{"compound": "C₁₄H₂₁N₃OS", "space_group": "No. 2", "method": "r2SCAN+rVV10", "distance to the next valence band [eV]": 0.00}
{"compound": "K₃Pd₃P₂", "space_group": "No. 166", "method": "r²SCAN", "states at the Fermi level [per eV per atom]": 0.47}
{"compound": "CeCoC₂", "space_group": "No. 9", "method": "r²SCAN", "electrons per atom (filled shells, C 2p)": 3.1, "band centre from the Fermi level (filled shells, C 2p) [eV]": -5.10}
{"compound": "ZnFeO(AsO₄)", "space_group": "No. 19", "method": "r2SCAN+U", "bulk modulus [GPa]": 70}